DFT-LDA gives the (100) surface plane of stishovite (O$_{2}$Si) (#136) (10.5 Å film) an electron affinity of 4.14 eV. When O2Si (amorphous) is measured, the electron affinity is 0.9 eV (298 K).
SCAN predicts that the (110) surface plane of chalcopyrite As$_{2}$CdSn (8.6 Å film) has an electron affinity of 4.35 eV. Experiment gives As2CdSn (I-42d) an electron affinity of 4.9 eV.
PBE+D3(BJ) gives the (100) surface plane of GeN$_{2}$OSi (#4) (14.4 Å film) an electron affinity of 3.85 eV.
r2SCAN+rVV10 gives a 2D slab of Br$_{6}$IrTi (#5) (1 layer) an electron affinity of 4.76 eV.
DFT (PBE) gives the (11$\bar{2}$0) surface plane of CaGe$_{2}$MgSi$_{2}$ (#160) (7.7 Å film) an electron affinity of 3.93 eV.
DFT (PBE) predicts that the (11$\bar{2}$0) surface plane of BiNaS$_{2}$ (#166) (4.1 Å film) has an electron affinity of 2.66 eV.
DFT (PBE) predicts that the (11$\bar{2}$0) surface plane of Sb$_{2}$SiZn (#156) (8.6 Å film) has an electron affinity of 4.40 eV.
PBE+D3(BJ) predicts that a 2D slab of MoSeTe (#164) (1 layer) (remark: doubtful) has an electron affinity of 4.10 eV.